DFT results

We ran r²SCAN on Pt2SrO5 (space group P42/mnm, #136) and found that its density is 9.27 g/cm³, its energy above competing phases is 77 meV/atom and its cohesive energy is 4.67 eV/atom.

We ran r²SCAN on NaMgHf2AuB5 (space group P-3m1) and found that its density is 8.61 g/cm³, its cohesive energy is 5.69 eV/atom and its states at Fermi level is 0.135 per eV per atom.

We ran r²SCAN+rVV10 on Cs3NdO3 (space group C2/m) and found that its density is 5.12 g/cm³ and its energy above competing phases is 78 meV/atom.

When ZrS2 (space group Pnma, #62) is calculated with r²SCAN+rVV10, the density is 3.76 g/cm³, the energy above competing phases is 6 meV/atom and the cohesive energy is 5.83 eV/atom. In experiments on ZrS2 (P-3m1), the cohesive energy is 5.98 eV per atom (heats of formation). In experiments on ZrS2 (hexagonal, P-3m1), the density is 3.82 g/cm³ (theoretical density).

We ran r²SCAN on YScC (space group R3) and found that its density is 3.93 g/cm³, its energy above competing phases is 95 meV/atom, its cohesive energy is 5.66 eV/atom and its states at Fermi level is 0.54 per eV per atom.

We ran r²SCAN on Al2CuPN4 (space group I-4, #82) and found that its density is 4.28 g/cm³, its energy above competing phases is 62 meV/atom and its cohesive energy is 5.14 eV/atom.

When Hg2Na (space group P6/mmm, #191) is calculated with r²SCAN, the density is 9.67 g/cm³, the energy above competing phases is -19 meV/atom, the cohesive energy is 0.94 eV/atom and the states at Fermi level is 0.32 per eV per atom. As measured, it has a density of 9.96 g/cm³ (modified AlB2 type, X-ray density from lattice parameters).

When HgAg2SiO4 (space group Fmm2, #42) is calculated with r²SCAN, the density is 7.34 g/cm³, the energy above competing phases is 81 meV/atom and the cohesive energy is 4.00 eV/atom.

We ran r²SCAN on TiLaGe (space group P4/nmm, #129) and found that its density is 6.03 g/cm³, its energy above competing phases is 6 meV/atom, its cohesive energy is 4.89 eV/atom and its states at Fermi level is 0.50 per eV per atom.

We ran r²SCAN on RhAsSe (space group P213) and found that its density is 8.02 g/cm³, its energy above competing phases is 10 meV/atom and its cohesive energy is 4.27 eV/atom. Experimentally, RhAsSe (pyrite type, Pa-3) has a density of 8.16 g/cm³ (298 K, X-ray density).

We ran r²SCAN on Al6MgGeP8 (space group Pm, #6) and found that its density is 2.51 g/cm³, its energy above competing phases is 17 meV/atom and its cohesive energy is 4.03 eV/atom.

We ran r²SCAN on Ba3H (space group P6322, #182) and found that its density is 3.81 g/cm³, its cohesive energy is 2.32 eV/atom and its states at Fermi level is 0.38 per eV per atom.